HgZn2Se2Te in P3m1, neutral Se-on-Hg antisite, 24-atom cell; DFT-r2SCAN; theoretical largest energy gap near the Fermi level 0.733 eV; theoretical highest occupied to lowest unoccupied eigenvalue gap 0.733 eV
SnPt3S2Se6, neutral Se vacancy (site 2 of 6) in a sheet, 36-atom simulation cell; HSEsol+SOC; theoretical largest energy gap near the Fermi level 1.078 eV; theoretical highest occupied to lowest unoccupied eigenvalue gap 1.078 eV
In4GaAl3P8 in Cm, neutral P-on-In antisite (site 2 of 3), 32-atom simulation cell; DFT-HSE06; theoretical largest energy gap near the Fermi level 0.756 eV; theoretical highest occupied to lowest unoccupied eigenvalue gap 0.628 eV
Pb6S2Se3Te in P-3m1; DFT-HSE06; theoretical largest energy gap near the Fermi level 0.826 eV; theoretical highest occupied to lowest unoccupied eigenvalue gap 0.826 eV